Simulation summary

amorphous SiO2 with 4.1 OH per nm², O atom (in a molecule with no bond to the surface; bonded to S; accepting an H bond from O; one of 2 alike) of intact adsorbed MeSO3H, coverage 0.69 per nm²
functional: r2SCAN+rVV10
remark: one small patch, and a learned potential made the glass; the surface is metastable, as it has a lower form
bond length O-S: 1.44 Å
hydrogen-bond length from H to its acceptor (accepted from O): 1.83 Å
height above the adsorbate-free surface's top heavy atom: -0.2 Å

gas-phase reaction [GaH2F]2 → 2 GaH2F
functional: a collision-limit estimate on ωB97M-V//PBE0-D3(BJ)
remark: not checked against measurements
log10 of an upper bound on the high-pressure rate constant in s⁻¹ (200 °C): 0.6
log10 of an upper bound on the high-pressure rate constant in s⁻¹ (300 °C): 3.7
log10 of an upper bound on the high-pressure rate constant in s⁻¹ (400 °C): 5.8

amorphous form of InGaZnO4, O atom (bonded to 1 Ga and 2 Zn; 3.14 Å from the defect) at interstitial H (charge +1; as a hydroxyl; nearest metals Zn at 2.5 Å, Zn at 2.5 Å, In at 2.6 Å, Zn at 2.7 Å and Ga at 3.1 Å)
functional: LAK on r2SCAN geometries
remark: such values missed their lab check; a learned potential made the glass; includes a lasting rearrangement of the glass
quadrupole coupling C_Q of ¹⁷O: 4.76 MHz

PtSi in Pnma, randomly placed Si vacancies, 3.0 per 100 lattice sites, or 6% of the Si sites
functional: r2SCAN on PBEsol geometries
remark: the perfect host distorts too
density of states at the Fermi level: 0.22 states/(eV atom)

the reaction Mo((CH3)3CN)2(C2H5)Cl* → Mo((CH3)3CN)2(C2H4)Cl* + H* on Mo(110)
functional: harmonic transition-state theory on RPBE//rev-vdW-DF2
remark: a bond is so stretched that an adsorbate may be little more than its pieces
log10 of the forward rate constant in s⁻¹ (200 °C): 5.7
log10 of the forward rate constant in s⁻¹ (300 °C): 6.8
log10 of the forward rate constant in s⁻¹ (400 °C): 7.6

GaPdLi2 in No. 216
functional: RPBE
remark: not checked against measurements
electron-phonon coupling constant λ: 0.432
transport electron-phonon coupling constant λ_tr: 0.442
logarithmic average phonon energy ω_log: 13.1 meV

C dangling bond (backed by three Si, a C adatom over a second-layer C) with added H near the interface of SiO2 on the polar faces of 4H-SiC (model 2), 0.4 Å into the a-SiO2 from interface 1, (0001) Si face of 4H-SiC in contact with SiO2
functional: TASK
remark: one site in one model; a lower structure may be missing; the defect moves or rebonds away from this site; the same calculation in HSE06 missed its lab check
transition level above valence band of 4H-SiC (+2/0): 0.34 eV

Σ43 (335)[1-10] symmetric tilt grain boundary in bcc W
functional: PBEsol + Landauer transport
remark: the same calculation in r2SCAN missed its lab check
specific resistance: 1.01 fΩ m²
mean electron reflection probability: 48.2 %
Landauer conductance per area: 0.4762 ×10¹⁵ S/m²

H2O impurity (one molecule, intact or as two OH) in amorphous 3:1:1 In-Ga-Zn oxide, at a site beside a void where it rests at charge 0 as two hydroxyls, with O bonded to Zn at 2.04 Å, Zn at 2.08 Å, Zn at 2.12 Å, and O bonded to Ga at 2.10 Å, In at 2.12 Å, Zn at 2.12 Å, Fermi level at the conduction band minimum, against water vapour
functional: HISS
remark: a learned potential made the glass; not checked against measurements, and a related check on crystals missed; without dispersion; one site in one model
formation energy (charge 0): -0.95 eV

gas-phase reaction TaF4(NEtMe) → TaHF4 + MeN=CHMe
functional: r2SCAN-D4//PBE0-D3(BJ)
remark: not checked against measurements
reaction enthalpy at 298 K: 200.2 kJ/mol

amorphous Al2O3 with 7.2 OH per 100 Å² of surface, reaction O-H* + MoCl5 → O-MoCl4* + HCl at a full inhibitor layer of benzotriazole (bound by benzotriazole + OH* → C6H4N3* + H2O; 3.6 per nm²), less one molecule per cell,, simulation cell cross-section 1.11 nm²
functional: optB88-vdW//r2SCAN+rVV10
remark: not checked against measurements; from a constrained structure, not a true saddle; one patch of a glass that a learned potential made; the slab has a lower form; the true top may be higher
transition-state energy (relative to the separated reactants): -0.55 eV
activation barrier (from the adsorbed state): 1.08 eV
shift of the transition-state energy by the inhibitor (inhibited less uninhibited surface, each at its best site): 0.67 eV

dissociation of an isolated InH2 molecule into InH and H⁻ upon capture of a free electron
functional: r2SCAN-D4//ωB97X-D3(BJ)
remark: not checked against measurements
thermochemical threshold energy at 0 K: 0.88 eV